DFT results

According to DFT-r2SCAN, a neutral Si vacancy defect (next to 2 C) in GeSiC [Cm, #8] (36-atom cell, from the pure elements) has a formation energy of 2.52 eV.

According to DFT-PBEsol, a neutral Gd vacancy in CaGd2O4 [Fd-3m] (28-atom cell, from the pure elements) has a formation energy of 11.87 eV.

At the r²SCAN+SOC level, a neutral Zr vacancy defect in GaNi4Zr [F-43m, #216] (24-atom cell, from the pure elements) shows a formation energy of 3.10 eV.

At the rVV10 level, a neutral Mo vacancy defect in NbMo2VSe8 [P-6m2, #187] (36-atom cell, from the pure elements) shows a formation energy of 4.57 eV.

According to DFT-PBEsol, a neutral In-on-Sr antisite defect in In2AgSr [Cmcm, #63] (32-atom cell, from the pure elements) has a formation energy of 1.52 eV.

According to DFT-HSE06, a neutral F self-interstitial in RuFrF6 [R-3m, #166] (24-atom cell, from the pure elements) has a formation energy of 1.06 eV.

According to DFT-HSE06, a neutral Sc vacancy defect (site 1 of 3) in Sc6YN7 [Immm, #71] (28-atom cell, from the pure elements) (remark: doubtful: it includes the strain energy of another functional's geometry) has a formation energy of 11.68 eV.

According to DFT-r2SCAN, a neutral V vacancy in ZrTi2VN4 [F222] (32-atom cell, from the pure elements) has a formation energy of 1.59 eV.

At the SevenNet-l3i5 (machine-learned potential) level, a neutral Hf vacancy defect in Hf2CSe MAX phase (32-atom cell, from the pure elements) shows a formation energy of 3.35 eV.

At the DFT-HSE06 level, a neutral Ru-on-Mg antisite defect in RhRuZrMg [P4mm, #99] (32-atom cell, from the pure elements) (remark: doubtful: it includes the strain energy of another functional's geometry) shows a formation energy of 2.02 eV.

According to rVV10, a neutral W vacancy defect (site 1 of 2) in ordered Ta0.5Nb0.5WSe4 [P3m1, #156] (36-atom cell, from the pure elements) has a formation energy of 4.11 eV.

At the DFT-PBEsol level, a neutral Pd self-interstitial in Ga2Pd5YLa [P4/mmm, #123] (36-atom cell, from the pure elements) shows a formation energy of 0.78 eV.

At the DFT-HSE06 level, a neutral Ni vacancy defect in In2NiPd [Fm-3m, #225] (32-atom cell, from the pure elements) (remark: doubtful: it includes the strain energy of another functional's geometry) shows a formation energy of 0.11 eV.

According to rMS-RPBEl, a neutral N vacancy defect (next to 1 Ti and 5 Zr) in NbTiZr2N4 [P4mm, #99] (32-atom cell, from the pure elements) (remark: doubtful: it includes the strain energy of another functional's geometry) has a formation energy of 2.83 eV.

At the r²SCAN+rVV10 level, a neutral Y-on-Li antisite defect in YLiS2 [I4_1/amd, #141] (32-atom cell, from the pure elements) (remark: doubtful) shows a formation energy of -0.82 eV.

According to vdW-DF3-opt2, a neutral In vacancy (site 6 of 8) in In8P4As3Sb [Cm] (32-atom cell, from the pure elements) (remark: doubtful: it includes the strain energy of another functional's geometry) has a formation energy of 2.97 eV.